Calculated properties

| formula | space group | method | calculated least direct gap [eV] |
|---|---|---|---|
| CmI2Cl | C2/m, no. 12 | r2SCAN+rVV10 | 2.78 |